Simulation summary

the reaction Ru(acac)3* → Ru(acac)2* + acac* on Ru(10-15) precovered with 5.9 NH per nm², 1.69 nm² cell, acac: acetylacetonate by rev-vdW-DF2 (remark: the layer rearranges into a higher form than its reference, and a lower one may exist; the search may have missed a lower arrangement of the layer) → breaking Ru-O bond distance at the TS 2.77 Å, magnitude of the TS imaginary frequency with the slab atoms held fixed 64 cm⁻¹, net atomic Bader charges summed over the adsorbate in the transition state -1.62 e, ZPE(TS) − ZPE(reactant state) -0.03 eV